Simulation summary

| Crystal | Symmetry | System | Functional | Result |
|---|---|---|---|---|
| ScInTe3 | Cmc21 | (010) surface, ending in Te over Te and In | r2SCAN+rVV10 | outer atoms move out from slab middle (Te) -0.02 Å |
| ZnGa<sub>2</sub>GeN<sub>4</sub> | I-42m | (110) face, top layer ZnGeN<sub>2</sub>, then N, from the bulk band edges | r²SCAN | electron affinity 4.0 eV |